Crystal & Case & Theory & Remark & Optical permittivity perpendicular to c & Optical permittivity along c \\
\hline
wurtzite AlN with Sc on 33.3% of the cation sites & (0001) film at -1% biaxial strain, one quasi-random Al32Sc16N48 cell & PBEsol & the same calculation in r2SCAN+rVV10 missed its lab check & 5.38 & 5.67 \\
wurtzite GaN alloyed with Li and Ta at 8.33% and 8.33% of the cation sites, respectively & σ = 0, single SQS configuration, Ga₄₀Li₄Ta₄N₄₈ & r²SCAN+rVV10 & this method missed its lab check & 5.75 & 6.08 \\
wurtzite AlN with B on 20.8% of the cation sites & stress-free, one quasi-random Al38B10N48 cell & HSE06 & the same calculation in r2SCAN+rVV10 missed its lab check & 4.29 & 4.46 \\
indium-doped wurtzite GaN (16.7% of cation sites) & σ = 0, single SQS configuration, Ga₄₀In₈N₄₈ & LDA & the same calculation in r2SCAN+rVV10 missed its lab check & 6.05 & 6.24 \\
scandium-doped wurtzite GaN (50% of cation sites) & film orientation (0001), -3% biaxial strain, Ga₂₄Sc₂₄N₄₈ simulation cell, one quasi-random structure & r2SCAN & the same calculation in r2SCAN+rVV10 missed its lab check & 5.79 & 5.99 \\
wurtzite Al₀.₇₅Sc₀.₂₅N with oxygen substituted on 6.25% of anion sites and a compensating cation-vacancy concentration of 2.08% of cation sites & film orientation (0001), +2% biaxial strain, Al₃₅Sc₁₂N₄₅O₃ simulation cell, one quasi-random structure & PBEsol & the same calculation in r2SCAN+rVV10 missed its lab check & 5.10 & 5.33 \\
wurtzite AlN alloyed with B and Y at 12.5% and 12.5% of the cation sites, respectively & σ = 0, single SQS configuration, Al₃₆B₆Y₆N₄₈ & r2SCAN & the same calculation in r2SCAN+rVV10 missed its lab check & 4.71 & 4.80 \\
wurtzite AlN alloyed with In and Lu at 4.17% and 4.17% of the cation sites, respectively & σ = 0, single SQS configuration, Al₄₄In₂Lu₂N₄₈ & LDA & the same calculation in r2SCAN+rVV10 missed its lab check & 4.69 & 4.90 \\
wurtzite Al₀.₇₅Sc₀.₂₅N doped with Be on 6.25% of cation sites and charge-compensated by vacancies on 2.08% of the N sites & σ = 0, single SQS configuration, Al₃₃Sc₁₂Be₃N₄₇ & LDA & the same calculation in r2SCAN+rVV10 missed its lab check & 5.17 & 5.48 \\
wurtzite AlN alloyed with Be and Zr at 12.5% and 12.5% of the cation sites, respectively & σ = 0, single SQS configuration, Al₃₆Be₆Zr₆N₄₈ & HSE06 & the same calculation in r2SCAN+rVV10 missed its lab check & 4.67 & 4.87 \\
wurtzite GaN with Er on 4.17% of the cation sites & stress-free, one quasi-random Ga46Er2N48 cell & r2SCAN & the same calculation in r2SCAN+rVV10 missed its lab check & 5.47 & 5.62 \\
wurtzite AlN alloyed with Ca and Si at 16.7% and 16.7% of the cation sites, respectively & film orientation (0001), +1% biaxial strain, Al₃₂Ca₈Si₈N₄₈ simulation cell, one quasi-random structure & r²SCAN+rVV10 & this method missed its lab check & 4.52 & 4.60 \\